Calculated properties

Crystal  System  Method  Remark  Result
amorphous InGaZnO4  reaction Zn-O + HBr → Zn-Br + H-O of one molecule with one Zn-O bond, at one 2.01 Å bond picked as typical, with the attacked Zn bonded to 4 O, and the leaving O to 2 Zn and 2 In at angles of 107°, 118° and 127° to the bond  rev-vdW-DF2 on r²SCAN+rVV10 geometries  the same calculation in r2SCAN+rVV10 missed its lab check on reaction energies; a learned potential made the glass; other bonds change too; the search is unsure in glasses with a metal; the molecule falls apart with no barrier  reaction energy (from the free gas and the empty glass, negative if favourable) 1.42 eV
amorphous In-Ga-O with In:Ga = 2:1  O atom (bonded to 2 In and 1 Ga at 1.87 to 2.12 Å), sample 3, generated by quenching, no defect introduced  HSE06 on r²SCAN geometries  such values missed their lab check; a learned potential made the glass  quadrupole coupling C_Q of ¹⁷O 5.17 MHz